Simulation summary

[DFT (r2SCAN)] Nb3IrPt2 [P4/mmm]: elastic shear modulus = 119 GPa, Young's modulus of elasticity = 309 GPa, Poisson's ratio ν = 0.30, ρ_calc = 14.8 g/cm3, inverse volume compressibility = 256 GPa, Ranganathan–Ostoja-Starzewski anisotropy index = 1.1
[r²SCAN+rVV10] SrGa2Te4 [Cccm]: elastic shear modulus = 17.9 GPa, Young's modulus of elasticity = 44.3 GPa, Poisson's ratio ν = 0.24, ρ_calc = 5.33 g/cm3, inverse volume compressibility = 27.9 GPa, Ranganathan–Ostoja-Starzewski anisotropy index = 0.43
[DFT (r2SCAN)] Pd4CuIn3 [P4/mmm]: elastic shear modulus = 33.2 GPa, Young's modulus of elasticity = 92.5 GPa, Poisson's ratio ν = 0.39, ρ_calc = 10.6 g/cm3, inverse volume compressibility = 142 GPa, Ranganathan–Ostoja-Starzewski anisotropy index = 5.3
[DFT (r2SCAN)] HfZr2Fe3 [P4/mmm]: elastic shear modulus = 65.4 GPa, Young's modulus of elasticity = 169 GPa, Poisson's ratio ν = 0.29, ρ_calc = 9.21 g/cm3, inverse volume compressibility = 134 GPa, Ranganathan–Ostoja-Starzewski anisotropy index = 0.70
[DFT (r2SCAN)] Sr2CuF6 [Cmce]: elastic shear modulus = 31.4 GPa, Young's modulus of elasticity = 82.3 GPa, Poisson's ratio ν = 0.31, ρ_calc = 4.37 g/cm3, inverse volume compressibility = 72.4 GPa, Ranganathan–Ostoja-Starzewski anisotropy index = 0.08; vs experiment: Sr2CuF6 (P-4b2): density = 4.29 g/cm³ (powder, direct density measurement)
[DFT (r2SCAN)] NdCu4Ag [F-43m]: elastic shear modulus = 36.3 GPa, Young's modulus of elasticity = 98.3 GPa, Poisson's ratio ν = 0.35, ρ_calc = 9.07 g/cm3, inverse volume compressibility = 112 GPa, Ranganathan–Ostoja-Starzewski anisotropy index = 0.03
[DFT (r2SCAN)] ZnNiOS [P63mc]: elastic shear modulus = 45.3 GPa, Young's modulus of elasticity = 120 GPa, Poisson's ratio ν = 0.32, ρ_calc = 5.22 g/cm3, inverse volume compressibility = 113 GPa, Ranganathan–Ostoja-Starzewski anisotropy index = 0.30
[r²SCAN+U] BiFeIrO6 [P-31c]: elastic shear modulus = 78.3 GPa, Young's modulus of elasticity = 203 GPa, Poisson's ratio ν = 0.30, ρ_calc = 8.78 g/cm3, inverse volume compressibility = 157 GPa, Ranganathan–Ostoja-Starzewski anisotropy index = 0.65
[DFT (r2SCAN)] SrF4 [C2/m]: elastic shear modulus = 23.2 GPa, Young's modulus of elasticity = 57.4 GPa, Poisson's ratio ν = 0.24, ρ_calc = 3.96 g/cm3, inverse volume compressibility = 17.5 GPa, Ranganathan–Ostoja-Starzewski anisotropy index = 8.0
[DFT (r2SCAN)] Ba2Zn3Sn [Fmmm]: elastic shear modulus = 19.8 GPa, Young's modulus of elasticity = 50.0 GPa, Poisson's ratio ν = 0.26, ρ_calc = 5.40 g/cm3, inverse volume compressibility = 34.8 GPa, Ranganathan–Ostoja-Starzewski anisotropy index = 0.32
[DFT (r2SCAN)] Ti3O3N2 [Cm]: elastic shear modulus = 93.4 GPa, Young's modulus of elasticity = 243 GPa, Poisson's ratio ν = 0.30, ρ_calc = 4.00 g/cm3, inverse volume compressibility = 203 GPa, Ranganathan–Ostoja-Starzewski anisotropy index = 0.55
[DFT (r2SCAN)] Nb3Cu [P4/nmm]: elastic shear modulus = 39.6 GPa, Young's modulus of elasticity = 110 GPa, Poisson's ratio ν = 0.39, ρ_calc = 8.58 g/cm3, inverse volume compressibility = 173 GPa, Ranganathan–Ostoja-Starzewski anisotropy index = 1.2
[DFT (r2SCAN)] SrCa2Au3 [P4/mmm]: elastic shear modulus = 21.2 GPa, Young's modulus of elasticity = 55.8 GPa, Poisson's ratio ν = 0.32, ρ_calc = 8.48 g/cm3, inverse volume compressibility = 51.4 GPa, Ranganathan–Ostoja-Starzewski anisotropy index = 0.02
[r²SCAN+rVV10] CdAlSbS [R3m]: elastic shear modulus = 24.4 GPa, Young's modulus of elasticity = 64.1 GPa, Poisson's ratio ν = 0.31, ρ_calc = 4.51 g/cm3, inverse volume compressibility = 57.5 GPa, Ranganathan–Ostoja-Starzewski anisotropy index = 0.86
[DFT (r2SCAN)] Cu(O2)F [Pmn21]: elastic shear modulus = 30.7 GPa, Young's modulus of elasticity = 83.1 GPa, Poisson's ratio ν = 0.35, ρ_calc = 4.62 g/cm3, inverse volume compressibility = 91.3 GPa, Ranganathan–Ostoja-Starzewski anisotropy index = 2.4
[DFT (r2SCAN)] HfTi3C2S2 [P3m1]: elastic shear modulus = 140 GPa, Young's modulus of elasticity = 335 GPa, Poisson's ratio ν = 0.20, ρ_calc = 6.51 g/cm3, inverse volume compressibility = 184 GPa, Ranganathan–Ostoja-Starzewski anisotropy index = 0.06
[DFT (r2SCAN)] Sc8Ge3PTe4 [R-3m]: elastic shear modulus = 49.5 GPa, Young's modulus of elasticity = 122 GPa, Poisson's ratio ν = 0.23, ρ_calc = 5.05 g/cm3, inverse volume compressibility = 75.1 GPa, Ranganathan–Ostoja-Starzewski anisotropy index = 0.36
[DFT (r2SCAN)] Sc3Mg8 [R-3m]: elastic shear modulus = 30.8 GPa, Young's modulus of elasticity = 75.6 GPa, Poisson's ratio ν = 0.22, ρ_calc = 2.20 g/cm3, inverse volume compressibility = 45.8 GPa, Ranganathan–Ostoja-Starzewski anisotropy index = 2.3
[DFT (r2SCAN)] CrMn3Co4 [I4/mmm]: elastic shear modulus = 105 GPa, Young's modulus of elasticity = 258 GPa, Poisson's ratio ν = 0.23, ρ_calc = 7.92 g/cm3, inverse volume compressibility = 160 GPa, Ranganathan–Ostoja-Starzewski anisotropy index = 0.83
[DFT (r2SCAN)] ZrAuZn2 [Cmcm]: elastic shear modulus = 44.3 GPa, Young's modulus of elasticity = 119 GPa, Poisson's ratio ν = 0.34, ρ_calc = 10.3 g/cm3, inverse volume compressibility = 125 GPa, Ranganathan–Ostoja-Starzewski anisotropy index = 0.72
[DFT (r2SCAN)] BaCu2P4 [Fddd]: elastic shear modulus = 45.8 GPa, Young's modulus of elasticity = 116 GPa, Poisson's ratio ν = 0.26, ρ_calc = 4.91 g/cm3, inverse volume compressibility = 80.9 GPa, Ranganathan–Ostoja-Starzewski anisotropy index = 0.18
[DFT (r2SCAN)] Sn2GeF6 [P-1]: elastic shear modulus = 8.6 GPa, Young's modulus of elasticity = 21.7 GPa, Poisson's ratio ν = 0.26, ρ_calc = 4.41 g/cm3, inverse volume compressibility = 13.5 GPa, Ranganathan–Ostoja-Starzewski anisotropy index = 3.6
[DFT (r2SCAN)] Ni2InP [Pmmn]: elastic shear modulus = 46.6 GPa, Young's modulus of elasticity = 125 GPa, Poisson's ratio ν = 0.34, ρ_calc = 7.59 g/cm3, inverse volume compressibility = 130 GPa, Ranganathan–Ostoja-Starzewski anisotropy index = 1.7
[DFT (r2SCAN)] MgNbRuIn [F-43m]: elastic shear modulus = 50.0 GPa, Young's modulus of elasticity = 135 GPa, Poisson's ratio ν = 0.35, ρ_calc = 8.21 g/cm3, inverse volume compressibility = 152 GPa, Ranganathan–Ostoja-Starzewski anisotropy index = 1.2